r2SCAN+rVV10 gives a single magnesium adatom supported on monolayer HfS2 in the 1T phase (remark: may depend on the cell and k-mesh) a distance to the nearest S atom (at its lowest site) of 2.35 Å, a height above the clean surface's outermost atom (at its lowest site) of 1.08 Å, a Bader charge (at its lowest site) of 1.68 e and a magnitude of its Hirshfeld spin moment (at its lowest site) of 0.01 μB.

r2SCAN ΔSCF on HSE06 geometries gives a Zn atom (bonded to 4 O at 1.94 to 2.04 Å; 3.0 Å from the defect's centre; 6.7 Å into the amorphous InGaZnO4 from the other interface) at an O vacancy with added 2 H (charge +4; 6.3 Å into the amorphous InGaZnO4 from the interface) in a stack of a-Al2O3/a-InGaZnO4 stack (remark: atoms' shifts narrowly missed their lab check; one small model of the interface; includes a wider rearrangement of the stack; an unsure alignment; the passivant doesn't stay bonded at the defect) a core-level Zn 2p binding-energy shift (relative to the same atom without the defect) of 0.80 eV.

RPBE gives diffusion of the pair of substitutional W and a vacancy on Ti sites along the (131) twin boundary in C54 TiSi2 (cell setting with a < b < c) (remark: not checked against measurements; a lower path may exist) a migration barrier (along [10-1]) of 4.53 eV, a migration barrier in the easiest direction minus the bulk's of -0.65 eV and a migration barrier in the easiest direction minus the bulk's, plus the segregation energy of -1.66 eV.

ωB97M-V/SMD//B3LYP-D4 predicts that HBr attack on an Al(OH)2(H2O)-NH2 cluster representing AlN with Al–N bond rupture in aqueous medium (route starting with metal binding of the new group, in 1 M pre-associated etchant with 3 extra explicit solvent waters) (remark: this method missed its lab check; includes the metal's uptake of water; the metal may hold too few waters) has a Gibbs energy of the reactant complex relative to the separated reactants (25 °C) of -23.3 kJ/mol, a Gibbs energy of the first transition state relative to the separated reactants (Al-Br forms and H transfer, 25 °C) of -1.2 kJ/mol, a Gibbs energy of the intermediate relative to the separated reactants (with the bond whole and a new group other than water on the metal, 25 °C) of -5.0 kJ/mol, a Gibbs energy of the second transition state relative to the separated reactants (Al-N breaks, 25 °C) of 32.6 kJ/mol and a Gibbs energy of the product complex relative to the separated reactants (25 °C) of -15.8 kJ/mol.

DD-r2SCAN predicts that a complex of Li at the Ga position and Si at the Ga position in GaN (most stable geometry for each charge state) (remark: not checked against measurements) has a lowest principal value of the elastic dipole (positive if it expands the crystal) (charge -1, Fermi level at the valence band top) of -6.9 eV, a middle principal value of the elastic dipole (positive if it expands the crystal) (charge -1, Fermi level at the valence band top) of -6.6 eV and a highest principal value of the elastic dipole (positive if it expands the crystal) (charge -1, Fermi level at the valence band top) of -3.6 eV.

r2SCAN-D4/SMD//B3LYP-D4 gives the aqueous cleavage of the Si-N bond of SiF3-N(CH3)SiH3 (a cluster model of SiCN) by OH⁻ (3 further explicit waters, etchant at 1 mol/L, associative path) (remark: this method missed its lab check) a Gibbs energy of the reactant complex relative to the separated reactants (25 °C) of 31.5 kJ/mol, a Gibbs energy of the first transition state relative to the separated reactants (Si-O forms and H transfer, 25 °C) of 35.4 kJ/mol, a Gibbs energy of the first intermediate relative to the separated reactants (adduct, 25 °C) of -63.1 kJ/mol, a Gibbs energy of the second transition state relative to the separated reactants (H transfer, 25 °C) of -29.8 kJ/mol, a Gibbs energy of the second intermediate relative to the separated reactants (adduct, 25 °C) of -33.5 kJ/mol and a Gibbs energy of the third intermediate relative to the separated reactants (adduct, 25 °C) of -43.5 kJ/mol.

r²SCAN predicts that a complex of an Au substitutional and a S substitutional in Si (most stable geometry for each charge state) has a lowest principal value of the elastic dipole (positive if it expands the crystal) (charge 0) of -3.8 eV, a middle principal value of the elastic dipole (positive if it expands the crystal) (charge 0) of 4.1 eV and a highest principal value of the elastic dipole (positive if it expands the crystal) (charge 0) of 4.8 eV.

harmonic transition-state theory on r2SCAN+rVV10//rev-vdW-DF2 predicts that the elementary step RhCl(PF3)2* → Rh(PF3)2* + Cl* on O-covered Rh(211) with 7.9 preadsorbed O atoms per nm² (supercell area of 1.78 nm²) (remark: the same calculation in rev-vdW-DF2 missed its lab check on clean surfaces' barriers; the barrier may be far too high, as the path may not begin at the reactant's lowest pose; the saddle has no imaginary mode on a rigid slab; the layer rearranges into a higher form than its reference, and a lower one may exist; the slab's lower magnetic state isn't used; may be too fast, as any rise to the separated fragments isn't counted) has a log10 of the reaction probability per collision from the gas (300 °C, if the layer doesn't block it) of 0.0.

RPBE gives N diffusion along the Σ17 (530)[001] symmetric tilt grain boundary in bcc Mo (remark: the same calculation in r2SCAN missed its lab check) a segregation energy from its most stable site in bulk Mo (negative if bound) of -1.78 eV.

transition-state theory on r2SCAN+rVV10 gives one triplet O2 molecule in GeS2 (amorphous) (at the bottleneck of one simulation cell, centered 2.51 Å from the nearest atom of the unperturbed glass, shortest guest–host contact O···S 3.06 Å) (remark: not checked against measurements; a learned potential made the glass; the search can miss sites where the gas takes an electron or reacts; uncertain by an order of magnitude or more; a real film may be far more permeable) a log10 of the permeability in mol/(m s Pa) (that cell's, dilute gas, 25 °C) of -20.3, a log10 of the permeability in mol/(m s Pa) (that cell's, dilute gas, 200 °C) of -18.2 and a log10 of the permeability in mol/(m s Pa) (that cell's, dilute gas, 400 °C) of -17.1.

HSE06-D3(BJ)//r2SCAN+rVV10 gives the reaction O-SiHMe(OEt)* + H2O → O-SiHMe(OH)* + EtOH (co-reactant's ligand exchange; following O-H* + SiHMe(OEt)2 → O-SiHMe(OEt)* + EtOH; the grafted Si is bonded to one O of the surface) on SiO2(101) (α-cristobalite, 4.9 single silanols/nm²) (cell area 1.63 nm²) a lowest unoccupied level of the slab (after the step, with any gaseous product gone, relative to vacuum) of -1.30 eV.

r2SCAN + transition-state theory with r2SCAN vibrations gives Pd2Si (P-62m, No. 189) (ideal stoichiometry) (remark: this method missed its lab check on diffusion in compounds; the vibrations may not be converged with the k-points; the crystal distorts easily, so it may depend on the cell; may be far off, as the crystal is nearly unstable; a lower path may exist) a prefactor of the net-transport (not tracer) diffusivity of Si (along c) of 4e-09 cm²/s.